| crystal | symmetry | system | functional | remark | result |
|---|---|---|---|---|---|
| amorphous InGaZnO4 | - | In atom (with a share of the trapped electrons; neighbours O at 2.07, 2.19, 2.37, 2.37 and 2.46 Å; nearest metal Zn at 2.71 Å; 2.0 Å from the defect) at an O vacancy (charge 0; the missing O was bonded to 1 In and 3 Zn; nearest metals Zn at 1.7 Å, Zn at 1.9 Å, In at 2.0 Å, Zn at 2.5 Å and Ga at 3.5 Å) | DFT-r2SCAN | not checked against measurements; a learned potential made the glass; it may ionize in a larger cell; with the core hole its sign may differ | In 1s binding energy shift without final-state effects, relative to the In average in the defect-free film -0.05 eV; initial-state contribution to the In 1s binding energy shift, referenced to the same atom with no defect present 0.46 eV |
| β-Si3N4 | P63/m | interstitial O, charge -2 | DFT-r2SCAN | - | smallest eigenvalue of the on-site force-constant matrix of O 9.4 eV/Å²; intermediate principal value of the onsite force-constant tensor Φ_ii of the oxygen atom 19.5 eV/Å²; on-site spring constant k_max of oxygen in the direction of greatest stiffness 23.8 eV/Å² |
| Al8Mo3 | C2/m | - | PBEsol + Boltzmann transport | the same calculation in r2SCAN missed its lab check; it has a gap in HSE06, so may be no metal | ρ_xx at 373 K (phonon-limited, along a) 217 μΩ·cm; ρ_yy at 373 K (phonon-limited, along b) 386 μΩ·cm; phonon-limited resistivity at 373 K, zz component 252 μΩ·cm; electron–phonon-limited resistivity ρ_xz(373 K) -57.6 μΩ·cm; average electrical resistivity over crystal directions at 373 K, phonon scattering only 256 μΩ·cm |
| a-In–Ga–Zn–O with cation ratio In:Ga:Zn = 10:1:1 | - | O atom (bonded to 3 In; 3.26 Å from the defect) at an O vacancy holding two H (charge 0; as two H on metals; the missing O was bonded to 3 In and 1 Zn; nearest metals In at 2.1 Å, In at 2.2 Å, Zn at 2.3 Å, In at 3.1 Å and In at 3.2 Å) | LAK on r2SCAN geometries | such values missed their lab check; a learned potential made the glass | ¹⁷O C_Q 3.42 MHz |
| second transition state in the aqueous oxidation of the Si-H bond of SiH-H on an edge of a ten-atom cage cut from silicon and capped with H, as on a (100) face (a cluster model of silicon) by HO2⁻ | - | 3 further explicit waters, etchant at 1 mol/L, multistep oxidation; at this point: H-O forms, Si-H breaks, O-O breaks and H transfer | ωB97M-V/SMD//B3LYP-D4 | probably too high, as this functional overestimates saddles with a long O-O bond | Wiberg bond index (WBI) for the Si-H bond to the departing group 0.52; partial charge on the central Si from IAO population analysis 0.56 e; IAO charge q(H) of the leaving atom -0.16 e |
| amorphous In-Ga-Zn oxide (In:Ga:Zn = 4:2:3) | - | O atom (bonded to 4 Zn at 1.91 to 1.97 Å), defect-free, quenched sample 3 | DFT-r2SCAN | such values missed their lab check; a learned potential made the glass; the sign means little, as η is near 1 | ¹⁷O C_Q 2.01 MHz; electric-field-gradient (EFG) asymmetry η 0.99 |
| a-HfO2 slab with 6.7 surface OH per nm² | - | reaction O-H* + Hf(MeCp)2Me2 → O-Hf(MeCp)Me2* + MeCpH (Hf(MeCp)2Me2 = dimethylbis(methylcyclopentadienyl)hafnium) at a full inhibitor layer of butanethiol (bound by BuSH + OH* → C4H9S* + H2O; 3.3 per nm²), supercell area 1.19 nm², p_gas = 10 Pa | transition-state theory on rev-vdW-DF2//r2SCAN+rVV10 | not checked against measurements; a higher saddle may lie on the way; a surface atom is drawn up, over an unknown barrier; an unconfirmed saddle; one patch of a glass that a learned potential made; the separated products may be too high; with estimated vibrations | base-10 logarithm of the per-site net rate in s⁻¹ at 150 °C, assuming no competing reactions -30.0; base-10 logarithm of the per-site net rate in s⁻¹ at 250 °C, assuming no competing reactions -24.7; base-10 logarithm of the per-site net rate in s⁻¹ at 350 °C, assuming no competing reactions -21.2 |
| single interstitial Mg atom in a-InGaZnO4 | - | q = +2, mean over supercells | DFT-r2SCAN | a learned potential made the glass | Q_Bader(Mg) at the initial minimum of the migration path 1.75 e; total magnetic moment in the initial state of migration 0 μB; closest-atom distance from Mg at the starting site for migration 1.98 angstrom; glass strain energy at the initial minimum of the migration path 2.77 eV |